Calculations on a free-standing 2D crystal of CoSBr in #59 (2-layer-thick film) with rev-vdW-DF2 yield an avg. NN distance r_NN of 2.287 angstrom, a thickness t measured between outermost atomic centres of 13.35 angstrom and an avg. interlayer spacing of 7.931 angstrom.

Calculations on a slab cut parallel to the (10-10) plane of gold monosulfide (AuS) (around 10 angstroms thick, outermost sulfur swapped out for selenium) with GGA-PBEsol yield an avg. NN distance r_NN of 2.395 angstrom, a thickness t measured between outermost atomic centres of 8.531 angstrom and a nearest-neighbour separation between a substitutional atom and the host film of 2.429 angstrom.

With GGA-PBEsol, we obtain for a (11-20)-oriented surface of ordered In0.5Ga0.5N in #156 (5.0 Å thick layer) an avg. NN distance r_NN of 1.939 angstrom, a slab thickness d between the centres of the outermost atoms of 3.605 angstrom and a minimum atomic pair distance r_min of 1.848 angstrom.

Calculations on a slab cut parallel to the (110) plane of AgPb (around 13 angstroms thick, outermost silver swapped out for lithium) with GGA-PBE yield an avg. NN distance r_NN of 3.066 angstrom, a thickness t measured between outermost atomic centres of 10.03 angstrom and a nearest-neighbour separation between a substitutional atom and the host film of 3.062 angstrom.

Calculations on a (0 0 1)-oriented surface of RuCoGeSi in #4 (14.1 Å thick layer) with GGA-PBEsol yield an avg. NN distance r_NN of 2.346 angstrom, a slab thickness d between the centres of the outermost atoms of 13.23 angstrom and a minimum atomic pair distance r_min of 2.256 angstrom.

With GGA-PBE, we obtain for a (11-20)-oriented surface of CaCuP in #194 (4.0 Å thick layer) an avg. NN distance r_NN of 2.436 angstrom, a slab thickness d between the centres of the outermost atoms of 1.859 angstrom and a minimum atomic pair distance r_min of 2.240 angstrom.

Calculations on a (1 1 0)-oriented surface of AgCuNiSn in #216 (6.6 Å thick layer) with GGA-PBE yield an avg. NN distance r_NN of 2.650 angstrom, a slab thickness d between the centres of the outermost atoms of 4.773 angstrom and a minimum atomic pair distance r_min of 2.574 angstrom.

With GGA-PBE, we obtain for a (1 1 0)-oriented surface of ScVSi4 in #22 (4.2 Å thick layer) an avg. NN distance r_NN of 2.481 angstrom, a slab thickness d between the centres of the outermost atoms of 2.454 angstrom and a minimum atomic pair distance r_min of 2.456 angstrom.

Calculations on a (1 0 0)-oriented surface of AuPb2Sn2 in #41 (6.9 Å thick layer) with GGA-PBE yield an avg. NN distance r_NN of 2.801 angstrom, a slab thickness d between the centres of the outermost atoms of 5.926 angstrom and a minimum atomic pair distance r_min of 2.728 angstrom.

Calculations on a slab cut parallel to the (0001) plane of vanadium disilicide (VSi2) (around 10 angstroms thick, outermost vanadium swapped out for molybdenum) with GGA-PBEsol (remark: doubtful) yield an avg. NN distance r_NN of 2.473 angstrom, a thickness t measured between outermost atomic centres of 8.597 angstrom and a nearest-neighbour separation between a substitutional atom and the host film of 2.432 angstrom.

Calculations on the (110) surface of CsCl-type LiHg in Pm-3m (6.9 Å film) with r²SCAN yield an avg. NN distance r_NN of 2.829 angstrom, a slab thickness d between the centres of the outermost atoms of 4.839 angstrom and a minimum atomic pair distance r_min of 2.805 angstrom.

Calculations on a (11-20)-oriented surface of CdSnMoO6 in #149 (5.3 Å thick layer) with GGA-PBE yield an avg. NN distance r_NN of 1.893 angstrom, a slab thickness d between the centres of the outermost atoms of 5.219 angstrom and a minimum atomic pair distance r_min of 1.766 angstrom.

Calculations on a (0 0 1)-oriented surface of InGaAlN3 in #4 (14.7 Å thick layer) with GGA-PBEsol yield an avg. NN distance r_NN of 1.917 angstrom, a slab thickness d between the centres of the outermost atoms of 13.38 angstrom and a minimum atomic pair distance r_min of 1.791 angstrom.

With GGA-PBE, we obtain for a (10-10)-oriented surface of BiPd in #194 (11.2 Å thick layer) an avg. NN distance r_NN of 2.834 angstrom, a slab thickness d between the centres of the outermost atoms of 9.610 angstrom and a minimum atomic pair distance r_min of 2.818 angstrom.

With DFT-LDA, we obtain for a (11-20)-oriented surface of ordered YSc0.5In0.5N2 in #166 (5.0 Å thick layer) an avg. NN distance r_NN of 2.155 angstrom, a slab thickness d between the centres of the outermost atoms of 3.355 angstrom and a minimum atomic pair distance r_min of 2.078 angstrom.

Calculations on a (11-20)-oriented surface of WSiC2 in #156 (6.2 Å thick layer) with GGA-PBEsol yield an avg. NN distance r_NN of 1.881 angstrom, a slab thickness d between the centres of the outermost atoms of 4.911 angstrom and a minimum atomic pair distance r_min of 1.797 angstrom.

Calculations on the (001) surface of AuCuSn2 in Pnnm (6.6 Å film) with GGA-PBE yield an avg. NN distance r_NN of 2.713 angstrom, a slab thickness d between the centres of the outermost atoms of 4.449 angstrom and a minimum atomic pair distance r_min of 2.672 angstrom.

With r²SCAN, we obtain for a (11-20)-oriented surface of ordered Cd0.5Zn0.5O in #156 (8.4 Å thick layer) an avg. NN distance r_NN of 1.987 angstrom, a slab thickness d between the centres of the outermost atoms of 7.171 angstrom and a minimum atomic pair distance r_min of 1.869 angstrom.

Calculations on the (001) surface of Co2Cu in P2/m (12.1 Å film) with GGA-PBEsol yield an avg. NN distance r_NN of 2.403 angstrom, a slab thickness d between the centres of the outermost atoms of 10.19 angstrom and a minimum atomic pair distance r_min of 2.345 angstrom.

With rev-vdW-DF2, we obtain for a free-standing 2D crystal of ordered Sn0.25Ge0.75S0.375Se0.625 in #6 (number of layers: 1) an avg. NN distance r_NN of 2.533 angstrom, a thickness t measured between outermost atomic centres of 8.264 angstrom, a unit-cell parameter a of 3.930 angstrom and a b-axis length of 8.632 angstrom.

With rev-vdW-DF2, we obtain for a free-standing 2D crystal of ZrSSe in #164 (4-layer-thick film) an avg. NN distance r_NN of 2.607 angstrom, a thickness t measured between outermost atomic centres of 21.01 angstrom and an avg. interlayer spacing of 5.967 angstrom.

With GGA-PBEsol, we obtain for a (1 1 0)-oriented surface of L10 CoNi in #123 (10.3 Å thick layer) an avg. NN distance r_NN of 2.388 angstrom, a slab thickness d between the centres of the outermost atoms of 8.508 angstrom and a minimum atomic pair distance r_min of 2.365 angstrom.

With GGA-PBEsol, we obtain for the (110) surface of CoPd2Ni2 in I4mm (7.4 Å film) an avg. NN distance r_NN of 2.445 angstrom, a slab thickness d between the centres of the outermost atoms of 5.753 angstrom and a minimum atomic pair distance r_min of 2.310 angstrom.

With GGA-PBEsol, we obtain for the (0001) surface of rhombohedral Sb in R-3m (3.7 Å film) an avg. NN distance r_NN of 2.938 angstrom, a slab thickness d between the centres of the outermost atoms of 1.546 angstrom and a minimum atomic pair distance r_min of 2.938 angstrom.